Calculated properties

- monoclinic Mn1 Pd1 Se4 Ti1 (Cm): r²SCAN magnetisation μ0M 0.30 T, DOS spin polarization at EF -17 %
- orthorhombic Ce1 Cl4 La3 O4 (Pmm2): r2SCAN+U magnetisation μ0M 0.050 T
- rhombohedral Mn3 Na4 Pa1 Se8 (R-3m): r²SCAN magnetisation μ0M 0.44 T, DOS spin polarization at EF 100 %
- rhombohedral Br6 Gd1 K1 Na2 (R3): r2SCAN+rVV10 magnetisation μ0M 0.25 T
- trigonal Al1 F6 Ni1 Tl1 (P312): r2SCAN+U magnetisation μ0M 0.17 T
- orthorhombic Al2 O5 V1 (Cmcm): r2SCAN+U magnetisation μ0M 0.15 T
- orthorhombic Fe1 Ni1 Pt1 Ti1 (Pmmm): r²SCAN magnetisation μ0M 0.42 T, DOS spin polarization at EF -81 %
- Sc6RuRh (I4/mmm): r²SCAN magnetisation μ0M 0.22 T, DOS spin polarization at EF 65 %